MoAlSi (Fdd2) by r2SCAN+SOC → density of states within about 0.2 eV of the Fermi level 0.548 states/eV per atom
ZrTi5Te4 (Cmmm) by r2SCAN+D3(BJ) → formation energy -0.65 eV per atom
K2HgTe (Fm-3m) by DFT-r2SCAN → formation energy -0.92 eV per atom
Y2ScAg (P4mm) by DFT-PBEsol → bulk modulus 55 GPa
IrPt3Rh4 (R-3m) by optB88-vdW → volume 14.8 Å³ per atom
LiTaIrAl (F-43m), +3% biaxial strain in the (001) plane by DFT-PBEsol → energy relative to the unstrained cell 20.93 meV/atom, mean in-plane stress, positive in tension 7.821 GPa
GeAs (I4mm) by DFT (LDA) → density of states within about 0.2 eV of the Fermi level 0.253 states/eV per atom, mean Fermi velocity 13.64 10⁵ m/s, Drude plasma energy (mean over directions) 8.119 eV, Drude plasma energy (in the basal plane) 9.652 eV, Drude plasma energy (along c) 3.382 eV, resistivity times mean free path, ρλ (mean over directions) 10.76 10⁻¹⁶ Ω m²
Cd6ZnTe7 (R3m) by B3LYP+SOC → calculated band gap 1.39 eV